DFT results

[PET-MAD-S 1.6 (machine-learned potential)] vacancy-ordered double perovskite rubidium hexachlorozirconate (Fm-3m): heat of formation = -2.30 eV per atom
[SCAN+rVV10] Li₂Ba₂PAs (P-6m2): heat of formation = -1.13 eV per atom
[PET-OMat-S (machine-learned potential)] Y2In3Ga3N8 (P3m1): heat of formation = -0.47 eV per atom
[DFT (PBEsol)] Lu₂PdAl₆ (P-3m1): heat of formation = -0.51 eV per atom
[DFT (r2SCAN)] inverse Heusler Ti₂CoGa (remark: doubtful): heat of formation = -0.30 eV per atom
[WC] HgScOSe (C2/m): heat of formation = -1.95 eV per atom
[SCAN] LiTaRuSn (F-43m): heat of formation = -0.46 eV per atom
[RPA@r2SCAN] Ti₂Pt₂GeC (R3m): heat of formation = -0.12 eV per atom